{"compound": "lanthanum scandate", "space_group": "P21/m, monoclinic", "method": "PET-OMat-S (machine-learned potential)", "remark": "without LO-TO splitting", "ω_max(Γ) [cm^-1]": 597}
{"compound": "gallium oxide", "space_group": "R-3, rhombohedral", "system": "at 3 GPa", "method": "r²SCAN", "lowest zone-center optical phonon frequency (negative if imaginary) [cm^-1]": 137.4, "mean electronic dielectric constant ε_∞": 3.831, "static refractive index n(0) averaged over directions": 1.957, "birefringence n_∥ − n_⊥ relative to the optic axis": -0.089, "experimental value": "Ga2O3 (C2/m) at ambient pressure: electronic permittivity = 3.7 (from n squared); Ga2O3 (β, C2/m) at ambient pressure: refractive index = 1.89"}
{"compound": "Co3 Ir1 Ta2", "space_group": "R-3m, rhombohedral", "method": "GGA-PBEsol", "elastic tensor component C13 [GPa]": 195.0, "elastic tensor component C33 [GPa]": 390.2, "elastic tensor component C44 [GPa]": 130.7, "highest spin magnetic moment among all atomic sites [Bohr magnetons]": 0.474, "Poisson's ratio (Hill)": 0.295, "polycrystalline P-wave velocity [km s⁻¹]": 5.427}
{"compound": "NbWMo4", "space_group": "P3m1", "method": "r²SCAN", "ρλ along the c-axis [10⁻¹⁶ Ω m²]": 7.401}